DFT results

| Formula | Symmetry | Method | DOS at E$_{F}$ [per eV per atom] |
|---|---|---|---|
| FeNiRh | #107 | r2SCAN meta-GGA | 1.00 |
| ScHf4S8 | R-3m | r2SCAN meta-GGA | 0.30 |
| Zr$_{6}$CrRu$_{5}$ | #71 | r2SCAN meta-GGA | 0.46 |
| SrMgCo2Ge2 | P-3m1 | r2SCAN meta-GGA | 0.50 |
| ordered LaSe$_{0.25}$S$_{0.75}$ | #65 | r2SCAN+rVV10 | 0.54 |
| Ni$_{4}$Cu$_{2}$Zn$_{3}$ | #12 | r2SCAN meta-GGA | 0.63 |
| Y2Cu2Al | P4/mbm | r2SCAN meta-GGA | 0.74 |
| La2MgIrO6 | R-3 | r2SCAN meta-GGA | 0.17 |
| ZnGa$_{4}$ | #114 | r2SCAN meta-GGA | 0.35 |
| GaHf4S8 | R-3m | r2SCAN meta-GGA | 0.32 |
| La$_{2}$Au$_{4}$GaAl$_{3}$ | #115 | r2SCAN meta-GGA | 0.52 |
| HoPtIn | P-62m | r2SCAN meta-GGA | 0.78 |
| Cr$_{5}$Rh$_{6}$Ir | #71 | r2SCAN meta-GGA | 0.82 |
| Y$_{2}$Ni$_{12}$P$_{7}$ | #174 | r2SCAN meta-GGA | 0.47 |
| FeTi$_{6}$S$_{12}$ | #12 | r2SCAN meta-GGA | 0.27 |
| Pd$_{3}$Ag$_{2}$As$_{2}$ | #12 | r2SCAN meta-GGA | 0.31 |